ωB97X-D3(BJ) run on gaseous BMe3(NHMe2)⁺, doublet, cation of: (dimethylamine)trimethylboron finished: highest Hirshfeld-integrated spin density on a single methyl ligand = 0.70, Hirshfeld spin population on the dimethylamine ligand = 0.03